{"compound": "Ti2MoAu", "space_group": "No. 123", "system": "(110) surface, 11.3 Å slab", "method": "BLYP", "density of states within about 0.2 eV of the Fermi level [states/eV per atom]": 0.973}